Computed values

According to LDA, the point defect C_N (site 3 of 4) in InGa4AlN6 (#8) (sublattice concentration 1/18) (remark: doubtful: the moment doesn't fit the electron count, so bands are partly filled on this k-mesh) has a total spin moment ms of the cell of 0.799 Bohr magnetons and a largest local magnetic moment (spin contribution) of 0.319 Bohr magnetons.
At the LDA level, the point defect F_i^0 in cassiterite (tin dioxide) (24 atoms/cell) shows a total spin moment ms of the cell of 1 Bohr magnetons and a largest local magnetic moment (spin contribution) of 0.324 Bohr magnetons.
At the PBE level, Mn substituting for Co in Co2NiSi6 (P-3m1) (12.5% Mn) (remark: doubtful) shows a total spin moment ms of the cell of 0.472 Bohr magnetons and a largest local magnetic moment (spin contribution) of 0.378 Bohr magnetons.
At the PBEsol level, the point defect N_O (6-fold site) in Na3In2CoO6 (#12) (with 16.7% nitrogen) shows a total spin moment ms of the cell of 1 Bohr magnetons and a largest local magnetic moment (spin contribution) of 0.571 Bohr magnetons.
According to HSE06, Br substituting for S in wurtzite CdS (P63mc) (25% Br) (remark: doubtful) has a total spin moment ms of the cell of 0.125 Bohr magnetons and a largest local magnetic moment (spin contribution) of 0.030 Bohr magnetons.
According to vdW-DF2, C substituting for N (site 4 of 4) in alpha-Si3N4 (P31c) (1 in 16) has a total spin moment ms of the cell of 1 Bohr magnetons and a largest local magnetic moment (spin contribution) of 0.734 Bohr magnetons.
At the r²SCAN level, the point defect S_Cl in Ca2H2ClBr (#99) (sublattice concentration 1/4) shows a total spin moment ms of the cell of 1 Bohr magnetons and a largest local magnetic moment (spin contribution) of 0.387 Bohr magnetons.
At the PBEsol level, the point defect Al_P^0 in wurtzite aluminum phosphide (#186) (36 atoms/cell) (remark: doubtful: the moment doesn't fit the electron count, so bands are partly filled on this k-mesh) shows a total spin moment ms of the cell of 0.500 Bohr magnetons and a largest local magnetic moment (spin contribution) of 0.052 Bohr magnetons.